DFT results

Calculations on Te lattice diffusion in face-centred cubic Rh with PBEsol (remark: the same calculation in r2SCAN missed its lab check) yield a migration energy of the Te–vacancy pair on Rh sites of 2.05 eV.